Calculated properties

According to ωB97M-V/SMD//B3LYP-D4, Ge–Ge bond breaking in Ge(OGeH₃)(GeH₃)₂–GeH₃ by HF₂⁻ in aqueous medium, a molecular model of germanium covered by its native oxide (reactants plus 3 explicit H2O, etchant conc. 1 M, direct non-adduct route) (remark: this method missed its lab check) has a relative Gibbs energy of the pre-reactive complex (25 °C, separated reactants as zero) of 23.2 kJ mol⁻¹, a G(TS1) − G(separated reactants) for Ge-F formation and Ge-Ge cleavage at 25 °C of 117.5 kJ mol⁻¹, a Gibbs energy with respect to the infinitely separated reactants of the intermediate with the bond cleaved and a new group attached to the centre at 25 °C of 108.0 kJ mol⁻¹, a G(TS2) − G(separated reactants) for H transfer at 25 °C of 122.7 kJ mol⁻¹ and a G(product complex) − G(separated reactants) at 25 °C of 10.2 kJ mol⁻¹.
At the HSE06-D3(BJ)//r²SCAN+rVV10 level, the reaction GaCl3(g) + H* → GaCl2* + HCl(g) (exchange with a surface group; the molecule's Cl atom bonds to the surface group's H atom, and the rest of the molecule stays on the surface) at a surface N adatom on H-covered InN(0001)-2×2 with N adatoms (1.30 nm² cell) (remark: not checked against measurements) shows an adsorption energy before reaction, E(adsorbed) − E(separated) of -3.43 eV and an overall reaction energy, from separated reactants to separated products of 0.01 eV.
According to DFT-HSE06, As on Si's site next to Sc on Si's site in 4H-SiC (space group P63mc) (on the hexagonal site of Si and the quasi-cubic site of Si, net spin 1 μB at charge +1 and 0 μB at charge 0) (remark: such energies were too low in their lab check) has a vertical emission energy for radiative electron capture at charge state +1 of 2.49 eV and a vertical photoionisation energy for hole release from charge state +1 of 0.65 eV.
According to r²SCAN + transition-state theory, interstitial hydrogen in amorphous indium tin oxide (In:Sn = 9:1) (model 2 (153 atoms/cell)) (remark: a learned potential made the glass; the activation energy is too high, to judge by measurements on In-Ga-Zn oxides) has an activation energy for defect diffusion (charge +1, 100–400 °C) of 1.05 eV and a common logarithm of the pre-exponential diffusion constant D₀ in cm² s⁻¹, charge state +1, 100 to 400 °C of -2.0.
According to r²SCAN with semicore states, an O atom (bonded to 1 In, 1 Ga and 1 Zn at 1.81 to 2.20 Å) in amorphous phase of In-Ga-Zn-O with 1:1:4 cation stoichiometry (defect-free quenched configuration #5) (remark: such values missed their lab check; a learned potential made the glass) has a C_Q(¹⁷O) of 4.11 MHz.
According to DFT-HSE06, a Ca atom occupying an Y lattice site complexed with a N atom occupying an O lattice site in C-type yttria (charge +2, spin 1, on the Y site with 6 O at a mean 2.28 Å, about C1 symmetry, nucleus: Y with 6 O at 2.16 to 2.63 Å, 3.4 Å from the atom with the most spin) (remark: the isotropic part lacks core polarization) has a ⁸⁹Y isotropic hyperfine coupling constant of -2.35 MHz and a ⁸⁹Y uniaxial hyperfine constant (A∥ − a_iso)/2 of -0.58 MHz.
At the optB88-vdW//rev-vdW-DF2 level, layer of Si adatoms on the (100) surface of Ir (slab area 1.19 × 10⁻¹⁴ cm² per cell) (remark: lies above a mixture of thinner and denser layers in rev-vdW-DF2) shows an average formation energy per adsorbed species at 8.4 per square nanometre, relative to SiH₄ and H₂ in the gas phase of -1.73 eV.
At the r²SCAN with HSE06 band edges level, a Bi atom occupying a C lattice site in silicon carbodiimide nitride (space group Aea2) (remark: the carriers may be the host's own; a charge may not be stable; a further charge may be stable; this method missed its lab check) shows a lowest charge state that is stable of -3 e.
According to rev-vdW-DF2, adsorbed SiH₂CH₃ on Si-terminated TaSi₂(101̄2) carrying 7.9 pre-adsorbed Br per nm² (slab area 1.53 × 10⁻¹⁴ cm² per cell) (remark: the surface itself rearranges; the layer rearranges into a higher form than its reference, and a lower one may exist; the layer has a lower arrangement that the search missed; may include a further rebuilding of the surface) has a total net Bader charge summed over the adsorbate atoms of 0.20 e, a ΔΦ_ads of -0.29 eV and a highest unscaled harmonic adsorbate frequency ω_max of 3071 cm⁻¹.
At the r²SCAN+rVV10 level, Y-doped polar orthorhombic HfO₂ (Pca2₁) with Y on 6.25% of cation sites and charge-compensating vacancies on 1.56% of O sites ((001) layer under equibiaxial strain of -3%, one Hf₃₀Y₂O₆₃ special quasi-random cell, domain-wall-free switching through Pbcm with oxygen displaced across the cation layers) (remark: not checked against measurements) shows a ferroelectric switching barrier of 126.8 meV per formula unit, an E_reversed − E_initial (dopants fixed in place) of 2.4 meV per formula unit and a spontaneous polarization Ps (half the switched charge along c) of 66.4 μC/cm².
According to DFT-r2SCAN, the N-N pair (interstitial N) in Mo (space group Im-3m) (108-site supercell, 3.68 Å apart, sharing 1 host neighbour, each N beside 6 Mo) has a V_rel(pair) − ΣV_rel(isolated defects) of -0.3 Å3, a maximum host-atom displacement of 0.39 Å, a N QTAIM charge (lower of 2 unique values) of -1.52 e, a Bader charge on N (higher of 2 distinct values) of -1.51 e, a shorter of the 2 distinct N–Mo nearest-neighbour distances of 1.93 Å and a nearest-neighbor N–Mo distance (larger of 2 distinct values) of 1.95 Å.
According to DFT (LDA), a bilayer of α-In2Se3-type Al2Te3 (fourfold side down) in AbBcA BcCaB stacking (sites labeled bottom to top, uppercase for anions and lowercase for cations) (remark: not checked against measurements; rough, as the gap is nearly or fully closed) has a vacuum-aligned VBM (upper-side vacuum) of -5.695 eV and an E_CBM − E_vac (top side) of -5.683 eV.
According to r²SCAN+rVV10, a freestanding ZrO₂ membrane with (111) faces and 6 cation layers, derived from the polar oIII polymorph (Pca2_1) (polar axis c, with 1 × (OH⁻ added on the positive face and H⁺ added on the negative face), doped with 1 Ti for Zr per 46 Å² cell, dopants in the outermost cation layer at the polarization's negative face) (remark: this method missed its lab check) has a titanium segregation energy E_seg (zero at mid-film, negative = more stable) of -0.243 eV per Ti.
According to B3LYP-D4/C-PCM with no outer waters, the aqueous [Ce(C₄H₄O₆)(OH)(H₂O)₅] complex (distorted pentagonal bipyramidal, doublet, ligand bound by 1 carboxyl O, protonated at alcohol O ×2; ligand, in any protonation state: L-tartrate) has an oxygen–hydrogen bond length for the most positive hydrogen of 0.970 Å, a ZPE of 581.9 kJ mol⁻¹ and a Ce coordination number of 7.
According to harmonic transition-state theory on rev-vdW-DF2, the reaction Ni(CO)4* → Ni(CO)3* + CO* on Ni/Si-terminated NiSi(111) precovered with 3.5 CH3 per nm² (1.16 nm² cell) (remark: this method missed its lab check on clean surfaces' barriers; the layer rearranges into a higher form than its reference, and a lower one may exist; may be too fast, as any rise to the separated fragments isn't counted) has a log10(kf/s⁻¹) at 200 °C of 7.2, a log10(kf/s⁻¹) at 300 °C of 7.9, a log10(kf/s⁻¹) at 400 °C of 8.4 and a log10 of the reactive sticking probability at 300 °C, assuming no blocking by the layer of -5.4.
At the RPBE on r²SCAN geometries level, an K atom inserted into amorphous MoN (starting positions at the largest voids, after relaxation, mean over sites) (remark: not checked against measurements; a learned potential made the glass; the glass settled further at some sites; an estimate, as the glass settled further at some sites) shows an incorporation energy with respect to bulk K of 2.55 eV.
According to DFT-HSE06, a Lu atom occupying a Hf lattice site complexed with a S atom occupying an O lattice site in m-hafnia (charge 0, spin 1/2, on the O site with 3 Hf at a mean 2.08 Å, about C1 symmetry, nucleus: Hf with 6 O at 2.05 to 2.23 Å and 1 S at 2.44 Å, 2.44 Å from the atom with the most spin) (remark: this charge is never the stable one; the isotropic part lacks core polarization) has a smallest-magnitude principal value of the ¹⁷⁷Hf hyperfine tensor of 3.76 MHz, an intermediate-magnitude principal value of the ¹⁷⁷Hf hyperfine tensor of 4.49 MHz and a largest-magnitude principal value of the ¹⁷⁷Hf hyperfine tensor of 12.6 MHz.
According to rev-vdW-DF2//r²SCAN+rVV10, the removal of one surface atom as Co(g) on Br-covered CoSi₂(111), Si-Co-Si trilayer terminated (0.9 Br per nm², starting from the bare surface) (periodic surface cell, 1.10 nm² in area) (remark: not checked against measurements; an upper bound) has a lowest-energy removal cost among the sites examined, any ligands taken off the surface of 6.36 eV.
At the spin-polarized r²SCAN+rVV10 on geometries relaxed without spin level, a shorted capacitor of polar (Pca21) Hf0.5Zr0.5O2 (111) between Ru(0001) electrodes (6 cation planes thick, ordered alloy, hcp Ru strained to fit the film, abrupt single-domain model, polarization counted from cubic fluorite, polarized from bottom to top, with one O vacancy just above cation plane 4 from the bottom (by its place in the cubic fluorite), on a site that is fourfold in the bulk, one per 45 Å², neutral cell) (remark: not checked against measurements) shows an uncorrected E_form per vacancy with μ set by O₂ at 0 K of 6.50 eV.
According to PBE0-D3(BJ)//ωB97X-D3(BJ), the gas-phase abstraction Si(CH3)3(N(CH3)2) + CF3 → Si(CH3)3(N(CH2)(CH3)) + CHF3 has an enthalpy change from reactants to products at 298 K of -60.5 kJ mol⁻¹.
At the RPBE on rescaled r²SCAN geometries level, the V_N–B complex in tantalum nitride (space group P6̄2m) (B coordinated by 5 Ta, vacancy formation energy included, B from B₂H₆ releasing H₂, removed N referenced to elemental N) (remark: not checked against measurements) shows an energy of solution ΔE_sol (ZPE not included) of 1.80 eV and a dissolution energy with r2SCAN zero-point correction of 1.51 eV.
According to r²SCAN+rVV10, unsupported single-layer h-BN containing one B monovacancy (V_B) with a single H atom on it (landing-site geometry) has a maximum magnitude of an atomic moment opposed to the main moment, PAW-sphere integrated of 0.60 Bohr magnetons and a μ_max (PAW sphere) of 0.60 Bohr magnetons.
According to rev-vdW-DF2//r²SCAN+rVV10, the reaction TiCl4 → TiCl3* + Cl* (dissociative adsorption) on adsorbate-free β-Ga₂O₃(010) (slab model with a 1.37 nm² lateral cell) (remark: r2SCAN+rVV10 missed its lab check on barriers; a higher saddle may lie on the way; a lower path may exist; other bonds change too; the saddle covers only a later part of the step; the saddle covers only part of the step) has a reverse barrier of 0.50 eV.
At the DFT-PBEsol level, randomly distributed substitutional B on Al sites in nickel monoaluminide (space group Pm3̄m) (concentration 12% on the aluminum sublattice, 6.1 per 100 sites overall) (remark: many defects may have changed form on relaxing) shows a closest B···B contact of 2.93 Å, a closest B···Al contact of 2.38 Å, a closest B···Ni contact of 1.90 Å, a closest Al···Al contact of 2.63 Å, a closest Al···Ni contact of 2.29 Å and a closest Ni···Ni contact of 2.38 Å.